r2SCAN+rVV10 predicts that Ce at the Ge position in cristobalite-like germanium diselenide (space group I-42d) (remark: this charge state isn't settled) has a shortest Ce–Se separation, defect charge +2 of 2.72 Å, a cerium displacement from the lattice site in the +2 charge state of 2.02 Å, a shortest Ce–Se separation, defect charge 0 of 2.73 Å, a cerium displacement from the lattice site in the 0 charge state of 1.03 Å, a shortest Ce–Se separation, defect charge -1 of 2.78 Å and a cerium displacement from the lattice site in the -1 charge state of 1.15 Å.